The F_O–F_O center in α-beryllium monoxide (charge -2, atom: F with 2 Be at 1.52 to 1.68 Å, part of the defect) was studied in DFT (r2SCAN) (remark: leaves out electrons in basins with no nucleus), where its net Bader charge on F in the ground state equals -0.93 e.

V_W in the near-interface region of amorphous HfO2 on a WS2 monolayer (in monolayer WS2, 3.1 Å from interface 2, coordinated by 6 S) was studied in HSE06+D3(BJ) (remark: one site in one model; the carrier is trapped on other atoms nearby; this method missed its lab check), where its isotropic HFCC (183W) of the atom with the largest spin population, charge state -2 equals -6.6 MHz.

the reaction Si3H8* → SiH3SiH2SiH2* + H* on Si-terminated NbSi2(10-12) precovered with 5.2 I per nm² (1.53 nm² cell) was studied in rev-vdW-DF2 (remark: this method missed its lab check on clean surfaces' barriers; an adsorbed state may be short-lived; the surface itself rearranges; the layer rearranges into a higher form than its reference, and a lower one may exist; no saddle, as the path falls straight to the products), where its peak energy of the proposed reaction pathway with respect to the adsorbed reactant equals 0.09 eV.

Within RPBE//r²SCAN+rVV10, the removal of one surface atom as Co(g) on Cl/CoSi2(111) (Si-Co-Si trilayer termination) at 16.4 Cl nm⁻², from the clean surface (1.10 nm^2 surface supercell) (remark: not checked against measurements; a rebuilt layer, which a real surface needn't reach; an upper bound; r2SCAN+rVV10's magnetism here may be an artefact) is found to have a minimum removal energy over the sites sampled, any ligands coming from the surface of 5.11 eV.